Formula	Space group	experimental value	Theory	Result
tetragonal CuZnSe₂ (copper zinc selenide)	I4̄2d	-	r²SCAN	density 5.56 g/cm³; energy above competing phases 49 meV/atom; cohesive energy 3.08 eV/atom; states at Fermi level 0.74 per eV per atom
Ba2PCl	R-3m	density = 4.01 g/cm³ (anti-α-NaFeO2 type)	r2SCAN+rVV10	density 4.07 g/cm³; energy above competing phases -36 meV/atom; cohesive energy 4.32 eV/atom
Ti2Cd	I4/mmm	-	r²SCAN	density 6.34 g/cm³; energy above competing phases -37 meV/atom; cohesive energy 3.56 eV/atom; states at Fermi level 0.56 per eV per atom
rhombohedral KTlF₂ (potassium thallium fluoride)	R3̄m	-	r²SCAN	density 5.80 g/cm³; energy above competing phases 28 meV/atom; cohesive energy 3.55 eV/atom
rhombohedral Sr(N₃)₂	R3̄m	Sr(N3)2 (Fddd): density = 2.73 g/cm³	r²SCAN	density 2.52 g/cm³; energy above competing phases 144 meV/atom; cohesive energy 4.51 eV/atom
Ag4TeSeS6	Pm	-	GGA-PBEsol	density 5.42 g/cm³
MAB phase Mo₂AlB₂	-	-	r²SCAN	density 7.23 g/cm³; energy above competing phases 23 meV/atom; cohesive energy 5.91 eV/atom; states at Fermi level 0.37 per eV per atom
trigonal Na₂SO₄	P3̄m1	Na2SO4 (Fddd): cohesive energy = 4.26 eV per atom (298 K); Na2SO4 (thenardite, Fddd): density = 2.67 g/cm³	r2SCAN+rVV10	density 2.81 g/cm³; energy above competing phases 29 meV/atom; cohesive energy 4.37 eV/atom
TlAlO2	I-42d	-	r²SCAN	density 7.21 g/cm³; cohesive energy 5.15 eV/atom
cotunnite-type SnCl₂	-	density = 3.95 g/cm³ (orthorhombic, 298 K), cohesive energy = 870.6 kJ/mol (atomisation enthalpy at 298 K)	r2SCAN+rVV10	density 4.01 g/cm³; energy above competing phases -231 meV/atom; cohesive energy 3.25 eV/atom
tetragonal PbBi₂OS₃	P4/nmm	-	r2SCAN+rVV10	density 7.69 g/cm³; energy above competing phases 22 meV/atom; cohesive energy 3.63 eV/atom
RbMg4Bi2Te	P4/mmm	-	r2SCAN+rVV10	density 4.66 g/cm³; cohesive energy 2.42 eV/atom; states at Fermi level 0.203 per eV per atom
tetragonal HI	P4̄2₁c	HI (phase not stated): density = 3.58 g/cm³ (corrected to 0 K)	r2SCAN+rVV10	density 3.75 g/cm³; cohesive energy 1.88 eV/atom
triclinic La₁₃Sc₁₁O₃₆ (lanthanum scandium oxide)	P1̄	-	r²SCAN	density 5.83 g/cm³; energy above competing phases 27 meV/atom; cohesive energy 7.09 eV/atom
cubic LiH (lithium hydride)	Fm3̄m	density = 0.77 g/cm³ (rock salt, X-ray density)	vdW-DF-cx	density 0.80 g/cm³; energy above competing phases -120 meV/atom
tetragonal Tc-Sn compound TcSn₂	I4/mcm	-	GGA-PBE	density 9.12 g/cm³; energy above competing phases -12 meV/atom; cohesive energy 4.43 eV/atom; states at Fermi level 0.61 per eV per atom
rhombohedral Cs₄Ta₃SbF₂₄	R3̄	-	r²SCAN	density 4.47 g/cm³; energy above competing phases 25 meV/atom; cohesive energy 4.90 eV/atom
hexagonal Li-Cu-Be compound LiCu₄Be	P6̄m2	-	r²SCAN	density 5.80 g/cm³; energy above competing phases 130 meV/atom; cohesive energy 3.42 eV/atom; states at Fermi level 0.33 per eV per atom
trigonal NaBaLaI₆ (sodium barium lanthanum iodide)	P3	-	r2SCAN+rVV10	density 5.15 g/cm³
NaBaC8	P3m1	-	r2SCAN+rVV10	density 3.06 g/cm³; cohesive energy 6.51 eV/atom; states at Fermi level 0.173 per eV per atom
monoclinic Tl₂Cu₂Sn₃Se₈ (thallium copper tin selenide)	C2/m	-	r²SCAN	density 6.03 g/cm³; energy above competing phases 41 meV/atom; cohesive energy 3.18 eV/atom
hexagonal ZrBeB (zirconium beryllium boride)	P6₃/mmc	-	r2SCAN+rVV10	density 5.26 g/cm³; energy above competing phases 22 meV/atom; cohesive energy 6.03 eV/atom; states at Fermi level 0.36 per eV per atom
ScCo2Be	Fm-3m	-	r²SCAN	density 6.10 g/cm³; cohesive energy 4.33 eV/atom; states at Fermi level 0.823 per eV per atom
Pb2MoO5	Cc	Pb2MoO5 (C2/m): density = 7.1 g/cm³ (single crystal)	r²SCAN	density 8.05 g/cm³; cohesive energy 4.93 eV/atom